We ran GGA-PBEsol on Al on Hf's site in a stack of monoclinic HfO2(010) between TiN(001) electrodes with 7.5 more O per nm² (3.4 Å from the electrode's outer plane at interface 1, in the monoclinic HfO2, at a site bonded to 7 O, 9.4×10¹³ per cm²) (remark: one site in one model; the defect moves or rebonds away from this site) and found that its number of electrons transferred from the defect to the electrode (Bader) is -0.30 and its QTAIM atomic charge of Al is 2.54 e.